Crystal, Space group, Functional, Atomic volume [Å³/atom]
Ba5Tl2In3Bi, P-6m2, r2SCAN meta-GGA, 36.6